InGa3Te2S2 (P3m1, trigonal) by HSE06+D3(BJ) → E_form -0.49 eV/atom
Ca3Hf2ZrO9 (Cmmm, orthorhombic) by r2SCAN meta-GGA → E_form -3.46 eV/atom
NaAgCaSnS4 (I-4, tetragonal) by HSE06 hybrid DFT (remark: doubtful: it includes the strain energy of another functional's geometry) → E_form -1.00 eV/atom
Sc2GaN3 (Cmcm, orthorhombic) by PET-OMat-S (machine-learned potential) → E_form -1.28 eV/atom
Ca4SSe3 (P4/mmm) by GGA-PBEsol → E_form -2.09 eV/atom
Pb3SeTe2 (C2/c, monoclinic) by MS2 (remark: doubtful: it includes the strain energy of another functional's geometry) → E_form -0.41 eV/atom
Mo3WO12 (Pm) by GGA-PBEsol → E_form -2.03 eV/atom
MgIn2GeN4 (I-42m) by PET-OMat-S (machine-learned potential) → E_form -0.27 eV/atom
In4Al2NSbAs4 (Pm) by r2SCAN meta-GGA → E_form -0.26 eV/atom
Zr2HgN (Cmcm, orthorhombic) by HSE06 hybrid DFT → E_form -1.13 eV/atom
Mg2Ge4Te2SSe3 (Cm, monoclinic) by TM (remark: doubtful: it includes the strain energy of another functional's geometry) → E_form -0.46 eV/atom
Mn3Sn (Fm-3m, cubic) by GGA-PBEsol (remark: not the ground state) → E_form 0.25 eV/atom